{"compound": "W2C", "space_group": "P-31m", "system": "Au dissolved, rich limits from the elemental reference phases or the onset of spontaneous vacancy formation, neglecting secondary compound phases", "method": "PBEsol on r2SCAN geometries", "remark": "the same calculation in r2SCAN missed its lab check", "activation energy for W-vacancy-mediated diffusion at equilibrium under W-rich conditions, referenced to the most stable site [eV]": 4.55, "activation energy for W-vacancy-mediated diffusion at equilibrium under C-rich conditions, referenced to the most stable site [eV]": 4.44}